We ran HSE06+D3(BJ) on In2SSe2 in R3m and found that its calculated lowest direct band-gap energy E_dir is 1.207 eV.
When CsPbCO3H in P-6m2 is calculated with HSE06@PBE, the calculated lowest direct band-gap energy E_dir is 1.853 eV.
We ran HSE06 hybrid DFT on Al3Ga3P4N2 in P3m1 (under biaxial strain of -2.4% in the (11-20) plane) and found that its calculated lowest direct band-gap energy E_dir is 0.629 eV, its elastic strain energy is 14.71 meV atom⁻¹ and its half-trace of the in-plane stress tensor (compression negative) is -5.938 GPa.
When KIBr in Cm is calculated with DFT (PBEsol), the calculated lowest direct band-gap energy E_dir is 1.373 eV.